Simulation summary

We ran DFT (r2SCAN) on Sc$_{3}$ZrO (P4/mmm, No. 123) and found that its net spin moment is 0.00 μ_B/atom.

We ran DFT (r2SCAN) on LaMn$_{4}$As$_{12}$ (Im-3, No. 204) and found that its net spin moment is 0.00 μ_B/atom.

We ran DFT (r2SCAN) on CaMnGe$_{3}$ (P6$_{3}$/mmc, No. 194) and found that its net spin moment is 0.51 μ_B/atom.

We ran r²SCAN+U on ZnMn$_{2}$O$_{4}$ (Cm, No. 8) and found that its net spin moment is 0.00 μ_B/atom.

When LiInNpCl$_{6}$ (P-31c, No. 163) is calculated with r²SCAN+U, the net spin moment is 0.33 μ_B/atom.

We ran r²SCAN+rVV10 on CrTeS (R-3m) and found that its net spin moment is 0.85 μ_B/atom.

When RbLuMnS$_{3}$ (Cmcm, No. 63) is calculated with r²SCAN+rVV10, the net spin moment is 0.00 μ_B/atom.

When Ba7BiSe5 (Cmcm) is calculated with r²SCAN+rVV10, the net spin moment is 0.08 μ_B/atom.

When UPu$_{2}$HfN$_{4}$ (P2/m, No. 10) is calculated with DFT (r2SCAN), the net spin moment is 1.21 μ_B/atom.

When K3Ba2PuO6 (C2/m) is calculated with r²SCAN+U, the net spin moment is 0.25 μ_B/atom.

We ran DFT (r2SCAN) on Fe2CoPdPt4 (P4mm) and found that its net spin moment is 1.27 μ_B/atom.

We ran r²SCAN+U+rVV10 on Fe(NO$_{3}$)$_{3}$·5H$_{2}$O (P-1, No. 2) and found that its net spin moment is 0.18 μ_B/atom.

We ran DFT (r2SCAN) on Hf$_{2}$VCr$_{3}$ (R-3m, No. 166) and found that its net spin moment is 0.00 μ_B/atom.

When Fr$_{3}$NpF$_{7}$ (Cm, No. 8) is calculated with r²SCAN+U, the net spin moment is 0.27 μ_B/atom.

When Cs$_{2}$KFeF$_{6}$ double perovskite is calculated with r²SCAN+U, the net spin moment is 0.50 μ_B/atom.

We ran r²SCAN+rVV10 on Cs$_{2}$CuCrS$_{4}$ (C2/c, No. 15) and found that its net spin moment is 0.00 μ_B/atom.